DFT results

polycrystalline θ-CuAl2 interconnect line with a 0.5 nm nonconducting liner, aspect ratio 2, 295 K, diffuse walls, grain length = line width
functional: r²SCAN + a Boltzmann-Landauer line model
remark: not checked against measurements; some of the line model's inputs missed their lab checks; the comparison may favor copper; the grain boundaries' resistance may not be converged
resistance ratio to a Cu line with a 2 nm liner in a 10 nm wide trench: 1.15
resistance ratio to a Cu line with a 2 nm liner in a 20 nm wide trench: 1.89
resistance ratio to a Cu line with a 2 nm liner in a 50 nm wide trench: 2.54

polycrystalline C11b WSi2 interconnect line with a 1 nm nonconducting liner, aspect ratio 2, 295 K, diffuse walls, grain length = line width
functional: r²SCAN + a Boltzmann-Landauer line model
remark: not checked against measurements; some of the line model's inputs missed their lab checks; the comparison may favor copper; the grain boundaries' resistance may depend on the cell; the grain boundaries' resistance may not be converged; another form of a grain boundary would change it
resistance ratio to a Cu line with a 2 nm liner in a 10 nm wide trench: 17.4
resistance ratio to a Cu line with a 2 nm liner in a 20 nm wide trench: 20.5
resistance ratio to a Cu line with a 2 nm liner in a 50 nm wide trench: 17.7

a polycrystalline L12 Al3Sc interconnect line with a 1 nm nonconducting liner, trench twice as deep as wide, 295 K, diffuse walls, grains as long as the conductor is wide
functional: r²SCAN + a Boltzmann-Landauer line model
remark: not checked against measurements; some of the line model's inputs missed their lab checks; the comparison may favor copper; the grain boundaries' resistance may depend on the cell
resistance ratio to a Cu line with a 2 nm liner in a 10 nm wide trench: 2.47
resistance ratio to a Cu line with a 2 nm liner in a 20 nm wide trench: 3.31
resistance ratio to a Cu line with a 2 nm liner in a 50 nm wide trench: 3.69